{"formula": "orthorhombic AuCoZr", "sg": "Cmcm", "xc": "DFT-r2SCAN", "plasma energy [eV]": 2.81, "Fermi-surface rms average of v_F [×10⁵ m/s]": 3.40, "ρ_0 × λ [×10⁻¹⁶ Ω m²]": 23.8, "ω_p,min [eV]": 1.75, "largest principal value of ω_p [eV]": 3.83, "ρλ along the most favorable axis [×10⁻¹⁶ Ω m²]": 14.0}
{"formula": "tetragonal Ga4Ir5V", "sg": "P4/mmm", "case": "193Ir Mössbauer spectroscopy", "xc": "DFT-r2SCAN", "site-averaged isomer shift δ_IS (rel. to Ir metal) [mm/s]": -0.53}